DFT results

NbOs₃ [P6₃/mmc, #194] | r²SCAN | crystallographic density Dx 18.49 g/cc | energy above the lowest-energy combination of other phases 65 meV atom⁻¹ | cohesive energy 7.78 eV/atom | density of states at the Fermi energy 1.14 per eV per atom
W₂Mo [P3̄m1, #164] | r²SCAN | crystallographic density Dx 16.22 g/cc | energy above the lowest-energy combination of other phases 3 meV atom⁻¹ | cohesive energy 7.19 eV/atom | density of states at the Fermi energy 0.44 per eV per atom
Ba₂SrI₆ [P6̄2m, #189] | r2SCAN+rVV10 | crystallographic density Dx 5.21 g/cc | energy above the lowest-energy combination of other phases -2 meV atom⁻¹ | cohesive energy 3.73 eV/atom
PdB [P213] | r²SCAN | crystallographic density Dx 8.47 g/cc | energy above the lowest-energy combination of other phases 452 meV atom⁻¹ | cohesive energy 4.90 eV/atom | density of states at the Fermi energy 0.15 per eV per atom
Ag₂PtBr₆ [P3̄, #147] | r2SCAN+rVV10 | crystallographic density Dx 5.92 g/cc | energy above the lowest-energy combination of other phases 24 meV atom⁻¹ | cohesive energy 2.76 eV/atom
Cd₃Se₂Br₂ [P4̄m2, #115] | r2SCAN+D4 | crystallographic density Dx 5.06 g/cc | energy above the lowest-energy combination of other phases 35 meV atom⁻¹
LuInGaAl [Pmmm, #47] | r²SCAN | crystallographic density Dx 8.06 g/cc | energy above the lowest-energy combination of other phases 52 meV atom⁻¹ | cohesive energy 3.70 eV/atom | density of states at the Fermi energy 0.37 per eV per atom
CsRbPb2F6 [R3] | r²SCAN | crystallographic density Dx 5.80 g/cc | energy above the lowest-energy combination of other phases 12 meV atom⁻¹ | cohesive energy 3.93 eV/atom
KBr₂Cl [P4/mmm, #123] | r2SCAN+rVV10 | crystallographic density Dx 2.56 g/cc | energy above the lowest-energy combination of other phases 66 meV atom⁻¹ | cohesive energy 2.38 eV/atom
Ra₃Ba₃Sb₂N₂ [P6̄m2, #187] | r2SCAN+rVV10 | crystallographic density Dx 6.63 g/cc | energy above the lowest-energy combination of other phases 5 meV atom⁻¹ | cohesive energy 3.72 eV/atom
LaRh₂Ge₂ [I4/mmm, #139] | PBEsol | crystallographic density Dx 8.94 g/cc | density of states at the Fermi energy 0.55 per eV per atom
NaBaP [P6̄2m, #189] | r2SCAN+rVV10 | crystallographic density Dx 3.78 g/cc | energy above the lowest-energy combination of other phases -76 meV atom⁻¹ | cohesive energy 3.30 eV/atom
CaZn(SeCN)₄ [P1, #1] | r²SCAN | crystallographic density Dx 2.56 g/cc | energy above the lowest-energy combination of other phases 376 meV atom⁻¹ | cohesive energy 4.60 eV/atom
Au2Cd [Immm] | PBEsol | crystallographic density Dx 15.81 g/cc | density of states at the Fermi energy 0.29 per eV per atom
Mg₅Ag₃Sb [P6₃/mcm, #193] | r²SCAN | crystallographic density Dx 5.15 g/cc | energy above the lowest-energy combination of other phases 207 meV atom⁻¹ | cohesive energy 2.27 eV/atom | density of states at the Fermi energy 0.33 per eV per atom
Li₂RhP₂ [P4/mbm, #127] | r²SCAN | crystallographic density Dx 4.19 g/cc | energy above the lowest-energy combination of other phases -60 meV atom⁻¹ | cohesive energy 3.94 eV/atom | density of states at the Fermi energy 0.18 per eV per atom
Nb₃TcCo₂ [Fmm2, #42] | r²SCAN | crystallographic density Dx 9.29 g/cc | energy above the lowest-energy combination of other phases 142 meV atom⁻¹ | cohesive energy 5.92 eV/atom | density of states at the Fermi energy 1.05 per eV per atom
Li₃PO₂S₂ [Pbca, #61] | r2SCAN+rVV10 | crystallographic density Dx 2.25 g/cc | energy above the lowest-energy combination of other phases 14 meV atom⁻¹ | cohesive energy 4.37 eV/atom
La2O2(C4O4) [C2/m] | r²SCAN | crystallographic density Dx 4.34 g/cc | energy above the lowest-energy combination of other phases 306 meV atom⁻¹ | cohesive energy 6.55 eV/atom
Mg₅ScAl₇Si₅N₁₈ [P1, #1] | r²SCAN | crystallographic density Dx 3.22 g/cc | energy above the lowest-energy combination of other phases 28 meV atom⁻¹ | cohesive energy 5.58 eV/atom
Sc3PbN [Pm-3m] | r²SCAN | crystallographic density Dx 6.61 g/cc | energy above the lowest-energy combination of other phases 10 meV atom⁻¹ | cohesive energy 5.13 eV/atom | density of states at the Fermi energy 0.62 per eV per atom
VReO₆ [I4, #79] | r²SCAN | crystallographic density Dx 5.41 g/cc | energy above the lowest-energy combination of other phases 36 meV atom⁻¹ | cohesive energy 5.63 eV/atom
SbS₃F₅ [C2, #5] | r2SCAN+D4 | crystallographic density Dx 2.98 g/cc
Ge₁₉Sb₄I₄ [P4̄3n, #218] | r2SCAN+rVV10 | crystallographic density Dx 6.07 g/cc | energy above the lowest-energy combination of other phases -9 meV atom⁻¹ | cohesive energy 3.57 eV/atom; vs observed: Ge19Sb4I4 (phase not stated): density 6.1 g/cm³ (298 K, from X-ray lattice parameters)